Formula  Space group  System  Theory  Remark  Reciprocal of the direction-averaged inverse hole effective mass [m₀]
ordered W₀.₅Mo₀.₅S₁.₅Se₀.₅  Pm, monoclinic  ultrathin sheet, 1-layer slab  r²SCAN+rVV10  -  0.505
GaBiV₂O₈  P1̄, triclinic  -  WC  doubtful  1.451